{"formula": "Ge(100)-(2×1), with one H on each dimer atom versus amorphous Si3N4 with 4.3 NH2 and 4.3 NH per nm²", "case": "initial uptake of MoF6 with no inhibitor, precursor partial pressure 10 Pa", "xc": "transition-state theory on rev-vdW-DF2//r²SCAN+rVV10 (no better than guessing on published processes)", "remark": "this method missed its lab check on sticking probabilities; first steps on ideal surfaces, not a film's selectivity; one patch of a glass that a learned potential made; the limits are for a further step that takes 1 s or no time; the slab has a lower form; this approach missed its lab check on selectivity; uptake on H-terminated Ge may be too low", "lower limit of the log10 uptake rate ratio (H-terminated Ge/Si3N4) at 250 °C": -10.3, "lower limit of the log10 uptake rate ratio (H-terminated Ge/Si3N4) at 400 °C": -7.6, "lower limit of the log10 uptake rate ratio (H-terminated Ge/Si3N4) at 550 °C": -5.9, "upper bound of log₁₀ of the uptake rate on hydrogen-terminated germanium relative to Si3N4 at 250 °C": -6.1, "upper bound of log₁₀ of the uptake rate on hydrogen-terminated germanium relative to Si3N4 at 400 °C": -4.4, "upper bound of log₁₀ of the uptake rate on hydrogen-terminated germanium relative to Si3N4 at 550 °C": -3.2}